{"compound": "Ba(NO₃)Cl", "space_group": "Pnma, no. 62", "method": "r²SCAN", "ε∞": 2.93, "ionic contribution to the dielectric constant": 5.77, "n": 1.71, "birefringence δ": 0.144, "normal-incidence reflectivity from ε∞": 0.069, "electronic polarisability [Å³ per formula unit]": 9.26}
{"compound": "Mg₂NiTa₂O₈", "space_group": "C2/c, no. 15", "system": "at 300 kelvin", "method": "r2SCAN+U", "phonon frequency at 50% of cumulative κ_lat (grain size 100 nm) [cm⁻¹]": 75, "phonon frequency at 90% of cumulative κ_lat (grain size 100 nm) [cm⁻¹]": 337}